DFT results

## (2×2)-O_fcc/Ir(111) at θ_O = 0.25, Br atom (bonded to Si, and to Ir of the surface; one of 3 alike) of intact adsorbed SiBr4, adsorption density 0.98 nm⁻²
r2SCAN ΔSCF on r2SCAN+rVV10 geometries results
remark: not checked against measurements; at best metastable, as a reacted form is lower
Br 3d5/2 binding energy shift relative to Br bonded to Si in gas-phase SiBr4 (work function of the adsorbate-free surface added): -2.21 eV
Br 3d5/2 BE shift, initial-state part (adsorbate-free surface WF added, reference: Br bonded to Si in gas-phase SiBr4): 0.61 eV
Br 3d5/2 BE shift due to final-state effects, referenced to Br bound to Si in SiBr4 vapor (WF of the adsorbate-free surface added to the BE): -2.82 eV

## hydroxylated monoclinic HfO2(-111), with 2.3 terminal OH and 2.3 bridging OH per nm², Br atom (bonded to Br; accepting an H bond from O) of intact adsorbed Br2, coverage 0.76 per nm²
HSE06 ΔSCF on r2SCAN+rVV10 geometries results
remark: not checked against measurements
Br 3d5/2 core-electron binding energy shift (ΔCEBE) relative to Br bound to Br in an isolated Br2 molecule: -2.82 eV